Calculated properties

When tetragonal La<sub>2</sub>Ir<sub>3</sub>AgSb<sub>4</sub> (P-4m2) is calculated with DFT-r2SCAN, the heat of formation is -0.7 eV per atom. Measurements on Bi (R-3m) find a longitudinal speed of sound of 2.18 km/s (plate (bulk) velocity) and a transverse speed of sound of 1.1 km/s (polycrystal, 293 K). Measurements on Bi (phase not stated) find a Debye temperature of 120 K (extrapolated to infinite temperature). When Bi-II is calculated with r²SCAN+rVV10 (remark: metallic, and in good metals electrons carry most of the heat), the Pugh's ratio B/G is 3.59, the longitudinal acoustic velocity is 2.28 km s⁻¹, the transverse wave speed c<sub>T</sub> is 1.03 km s⁻¹, the average elastic wave velocity v<sub>m</sub> is 1.16 km s⁻¹, the Debye temperature is 108 K and the κ<sub>L</sub>,min is 0.23 W m⁻¹ K⁻¹.